First-principles data

Compound  System  Theory  Remark  +2/+1 transition level above the VBM of bixbyite In2O3 [eV]  Transition level below conduction band of bixbyite In2O3 (+2/+1) [eV]  (+2/+1) charge transition level above the a-Al2O3 VBM [eV]  Energy from the +2/+1 transition level up to the amorphous Al2O3 CBM [eV]  +2/0 transition level above the VBM of bixbyite In2O3 [eV]  Transition level below conduction band of bixbyite In2O3 (+2/0) [eV]
an O vacancy near the interface of amorphous Al2O3 on bixbyite In2O3(001)  0.1 Å into the bixbyite In2O3 from interface 2, at a site bonded to 1 Al + 2 In  HSE06  one site in one model; one charge is only metastable; this method missed its lab check  3.05  -0.44  2.58  2.86  2.78  -0.18